| crystal | method | minimum bond length from adsorbed-species carbon to surface rhodium [angstrom] | longest carbon-carbon bond length in the adsorbate [angstrom] |
|---|---|---|---|
| cyclo[C(CH₂CH₃)CH₂CH₂CHCH](ads) on Rh(100) | rev-vdW-DF2 | 2.10 | 1.55 |